Computed values

Compound	Symmetry	Case	expt.	Theory	Remark	Result
laurionite-type HPbOBr	-	(100) slab, t_film = 10.9 Å	-	PET-OMAD-S (machine-learned potential)	-	specific surface energy 0.30 J m⁻²
Sc3In2N5	I4/mmm	(110) slab, t_film = 4.5 Å	-	DFT (PBEsol)	-	VBM depth below vacuum 4.11 eV
In2GaP3	P3m1	(11-20) slab, t_film = 8.1 Å	-	DFT (PBEsol)	-	specific surface energy 0.67 J m⁻²
HfWO5	Pmma	neutral W vacancy, 28-atom cell	-	DFT (PBE)	-	mean outward displacement of first-shell atoms from the defect site 0.145 Å; max. displacement of host atoms 0.360 Å
wurtzite GaP	P6_3mc	(11-20) slab, t_film = 5.7 Å	GaP (F-43m): ionisation energy = 5.86 eV	HSE06@PBE	-	VBM depth below vacuum 6.10 eV
Sn4S5Se3	R3m	neutral Se vacancy defect, vs. pure elements, 24 atoms/cell	-	DFT (r2SCAN)	-	formation energy 1.68 eV
In2GaAlO6	Cm	-	-	r2SCAN+D4	doubtful	mh* (harmonic average over directions) 1.017 m₀
HfPtSi	Pnma	(110) surface, 10.0 Å film	-	DFT (r2SCAN)	doubtful: it includes the strain energy of another functional's geometry	specific surface energy 2.27 J m⁻²
BeNi	Pm-3m	(110) slab, t_film = 7.3 Å	-	DFT (PBEsol)	-	specific surface energy 2.63 J m⁻²
Cu3In2AlO6	C2/m	(100) surface, 7.1 Å film	-	DFT (LDA)	doubtful: it includes the strain energy of another functional's geometry	specific surface energy 2.11 J m⁻²
Ge3C	P6_3mc	(10-10) slab, t_film = 6.2 Å	-	DFT (PBEsol)	-	work function φ 4.63 eV
In6AlGaN8	Cm	-	-	DFT (PBEsol)	-	E_f -0.03 eV per atom